Calculated properties

At the rev-vdW-DF2 level, TaWSe2Te2 [P-6m2] (at 6 GPa) shows a N(E) within ~0.2 eV of EF of 0.505 states/eV per atom.